Simulation summary

Pt(MeCp)Me3 adsorbed on Ru(0001), with a quarter layer of O in hcp hollows (2×2), undissociated, 0.99 molecules/nm²
functional: r2SCAN+rVV10
remark: partly dissociated, with a bond stretched by over 18%
minimum C-Ru distance between adsorbate C and surface Ru: 2.21 Å
minimum Pt-O distance between adsorbate Pt and surface O: 2.27 Å
minimum H-Ru distance between adsorbate H and surface Ru: 1.91 Å
maximum change in Pt–C bond length upon adsorption: 1.461 Å
largest change in C-C bond length on adsorption: 0.060 Å
maximum change in C–H bond length upon adsorption: 0.047 Å

surface reaction TiCl4_ads + H_ads → TiCl3_ads + HCl_ads on Si-terminated C54-TiSi2(111)
functional: optB88-vdW//rev-vdW-DF2
remark: this method puts whole depositions too far uphill
reaction energy for separately adsorbed reactants and products: 0.95 eV

anatase TiO2 with 1 Ti replaced by Si in a supercell of 8 formula units, (101) film at -2% biaxial strain, space group Cm, the ideal anatase cell's axes, single domain at 0 K and fixed strain
functional: DFT-LDA
remark: the same calculation in r2SCAN+rVV10 missed its lab check
min. principal dielectric constant (static): 21.5
middle principal value of the diagonalised static permittivity tensor: 30.0
highest principal value of the static permittivity tensor: 39.8

adsorbed Al(CH3) on the Al/Co-terminated (110) surface of CoAl, simulation cell of 0.91 nm² in the surface plane
functional: RPBE//rev-vdW-DF2
remark: not checked against measurements; a forced packing, past saturation
mean energy of formation per adsorbate from Al(s), CH4(g) and H2(g) at 9.9 per nm²: 0.22 eV

a free-standing (101) film of 3 cation layers cut from tetragonal (P42/nmc) ZrO2, indexed on a 3.6 × 3.6 × 5.2 Å cell, with 4 × (O replaced by 2 F) on each face per 45 Å² cell
functional: HSE06 on r2SCAN+rVV10 geometries
remark: not checked against measurements; it may have no barrier to the lower form; only metastable; the k-mesh can miss a band edge
bulk-referenced electron affinity (average of the two surfaces): 5.49 eV

MoO2Br2 + HCl → MoO2BrCl + HBr (gas-phase protonolysis)
functional: PW6B95-D3(BJ)//ωB97X-D3(BJ)
remark: the same calculation in ωB97M-V missed its lab check on transition metals' reaction enthalpies
enthalpy of reaction at 298 K: 5.8 kJ mol⁻¹

substrate-free brookite-type TiO2 film ((001) orientation, 4 cation layers), Miller indices referred to a 9.2 × 5.4 × 5.1 Å cell, clean surface
functional: one-shot HSE06 on r2SCAN+rVV10 orbitals and geometries
remark: not checked against measurements; these methods wrongly put other TiO2 phases below rutile
excess energy over the rutile-type (P42/mnm) bulk crystal: 366.3 meV per cation
total energy of the uncleaved crystal relative to that of bulk rutile (space group P42/mnm): -42.7 meV per cation

the gas-phase reaction Rh(EtCp)(CO)2 + NH3 → Rh(NH2)(CO)2 + EtCpH
functional: CCSD(T)//PBE0-D3(BJ)
remark: not checked against measurements
reaction enthalpy at 298 K: 193.2 kJ mol⁻¹

amorphous Ga-Zn mixed oxide with a molar Ga-to-Zn ratio of 1:1, Zn atom (neighbours O at 1.95, 1.97, 1.98 and 2.00 Å; nearest metal Zn at 2.72 Å; 4.87 Å from the defect) at an O vacancy holding one H (charge 0; as H on metal; the missing O was bonded to 2 Ga and 2 Zn; nearest metals Ga at 1.8 Å, Ga at 1.8 Å, Zn at 2.3 Å, Zn at 2.3 Å and Zn at 3.5 Å)
functional: LAK on r2SCAN geometries
remark: not checked against measurements; a learned potential made the glass; the isotropic part lacks core polarization; this form is never the stable one in HSE06
isotropic ⁶⁷Zn hyperfine coupling constant: 15.6 MHz
principal value of A(⁶⁷Zn) with the smallest magnitude: 14.8 MHz
⁶⁷Zn hyperfine principal value (intermediate in magnitude): 15.0 MHz
zinc-67 principal hyperfine parameter A of largest magnitude: 16.8 MHz

gaseous InMe(AsH3)⁻, doublet, anion of: (arsine)(methyl)indium
functional: ωB97X-D3(BJ)
remark: more diffuse functions might bind the anion more
In–C distance: 2.309 Å
In–As distance: 2.933 Å
As–In–C interatomic angle: 79 deg

gas-phase reaction MoOCl4 + SiH3OH → MoO(OSiH3)Cl3 + HCl, second reactant: a molecular model of a lone silanol, in its smallest model; surface modeled: silica
functional: PBE0-D3(BJ)//ωB97X-D3(BJ)
remark: not checked against measurements
enthalpy of reaction at 298 K: -18.1 kJ mol⁻¹

gas-phase electron-impact dissociative ionization NbF5(C2H4) + e⁻ → C2H4⁺ + NbF5 + 2e⁻
functional: B2GP-PLYP-D3(BJ)//ωB97X-D3(BJ)
remark: not checked against measurements
thermochemical reaction threshold ΔE(0 K): 10.66 eV

(0001) slab in vacuum with 2 cation layers cleaved from bulk wurtzite ZnO (space group P6_3mc), (2×2) surface cell of 36 Å², F⁻ added to the positive face and H⁺ to the negative face, 2 of each
functional: PBEsol on r2SCAN+rVV10 geometries
remark: not checked against measurements
specific surface energy (mean of both faces, relative to the crystal and free HF at 0 K): 0.3 J m-2
E − E(bulk P63mc wurtzite + free HF) at 0 K: 170.1 meV per cation

MoF6 adsorbate on Mo3Si(110), Si-terminated
functional: rev-vdW-DF2
nearest surface Si distance from adsorbate F: 1.74 Å
nearest surface Mo distance from adsorbate F: 2.27 Å
largest Mo-F bond length inside the adsorbate: 2.23 Å

gaseous Zn(SH)⁺, singlet, cation of: (sulfanyl)zinc
functional: ωB97X-D3(BJ)
harm. freq. (mode 1/3, ascending): 421 cm⁻¹
harm. freq. (mode 2/3, ascending): 738 cm⁻¹
harm. freq. (mode 3/3, ascending): 2707 cm⁻¹

polar o-phase (Pca21) Hf0.5Zr0.5O2 (011) film with 8 layers of metal ions and vacuum on both sides, spontaneous polarization along c, Hf/Zr/Hf/Zr plane sequence, top and bottom surfaces each with 3 HF added per 37 Å²
functional: PBEsol on r2SCAN+rVV10 geometries
remark: not checked against measurements; includes the effect of the field from its faces' net charge; rough, as the bare film leaves this phase
E_ads per HF on the clean slab (negative if exothermic): -1.558 eV

dissociative electron ionisation of an isolated AlCl2(OH2) molecule into AlCl2⁺, neutral H2O and 2 outgoing electrons
functional: B2GP-PLYP-D3(BJ)//ωB97X-D3(BJ)
remark: not checked against measurements
thermochemical reaction threshold ΔE(0 K): 8.60 eV

NiAl(110) with 4.3 Cl per nm² on its terrace, etch step *AlCl2 + *Cl → AlCl3(g) (the Al is an adatom, and takes Cl from the terrace), lateral cell area of 0.92 nm²
functional: RPBE//r2SCAN+rVV10
remark: not checked against measurements
energy change of reaction through to fully separated products: 0.50 eV
ΔE_r for forming the adsorbed products, before they desorb: -0.14 eV
desorption energy of the product molecule: 0.63 eV

alpha-Al2O3 [R-3c], H–Ga complex (H(i)–Ga(Al)), charge +1, atom: Al with 6 O at 1.78 to 2.17 Å, 2.1 Å from the defect
functional: HSE06 ΔSCF on r2SCAN geometries
remark: such values missed their lab check, which had only other elements
Al 2p BE shift vs. pristine crystal: 0.68 eV

Na_i in amorphous TiO2, total charge +1, E_F halfway between the band edges, sample mean over cells with the metal at each cell's lowest-energy site
functional: HSE06 on r2SCAN geometries
remark: not checked against measurements; a learned potential made the glass
dissolution energy with respect to a free Na atom: -4.36 eV

bare Cu(111) surface, reaction [C4H9S]* + Hf(NMe2)4 → NMe2* + [C4H9S]Hf(NMe2)3* (Hf(NMe2)4 = tetrakis(dimethylamido)hafnium) at a full inhibitor layer of diethyl sulfide (bound by Et2S → C4H9S* + ½ H2; 2.7 per nm²), supercell area 1.48 nm², p_gas = 10 Pa
functional: transition-state theory on r2SCAN+rVV10
remark: not checked against measurements; the product can fall back, so it assumes a further step that takes 1 s; with estimated vibrations
common logarithm of the net per-site reaction rate in s⁻¹ at 150 °C, competition from other reactions ignored: -27.7
common logarithm of the net per-site reaction rate in s⁻¹ at 250 °C, competition from other reactions ignored: -26.0
common logarithm of the net per-site reaction rate in s⁻¹ at 350 °C, competition from other reactions ignored: -24.8

single cobalt adatom on the silicon (100)-(2×1) surface with one hydrogen atom bonded to every dimer atom
functional: r2SCAN+rVV10
remark: it lies within the top layers, so is no ordinary adatom
closest Si separation at the energetically most favourable adsorption site: 2.13 Å
adsorption height at the most stable site, measured from the clean surface's topmost atom: -1.88 Å
Bader charge q in the most favorable site: -0.75 e
absolute Hirshfeld spin moment of the adatom at its most stable site: 0.54 Bohr magnetons

reaction of the F⁻ anion with Si(GeH3)(OH)2–GeH3 (model compound for SiGe) that cleaves the Si–Ge linkage in water, with 3 extra explicit water molecules and 1 M etchant, via an associative route
functional: PBE0-D3(BJ)/SMD//B3LYP-D4
remark: this method missed its lab check
free energy of the product complex with respect to the isolated reactants at 25 °C: -57.6 kJ mol⁻¹

pristine Mo(110), surface Mo atom (bonded to 10 Mo, and to In of the adsorbate; level with the adsorbate-free surface's top heavy atom; one of 4 alike) beside reacted InMe3 (split into CH3In (on Mo) and 2 × CH3 (on Mo)), adsorption density 0.89 nm⁻²
functional: r2SCAN ΔSCF on r2SCAN+rVV10 geometries
remark: its lab check passed, but had no case like this; other products may be lower
Mo 3d5/2 core-electron binding energy (CEBE) from E_F on a scale anchored to one measured line: 227.57 eV
Mo 3d5/2 chemical shift referenced to the substrate's own Mo 3d5/2 line: -0.32 eV
initial-state term of ΔE_B(Mo 3d5/2) relative to the substrate line: -0.25 eV
final-state contribution to the Mo 3d5/2 core-level shift relative to the substrate peak: -0.07 eV